Task: estimate the vdW-DF2 result for a freestanding sheet of Sb3AsSe6 (P2_1/m) (number of layers: 1).
Answer: calculated electronic band gap 0.62 eV

Q: What does HISS give for ZrTa2 (P6_3/mmc)?
A: The calculated electronic band gap is 0.00 eV.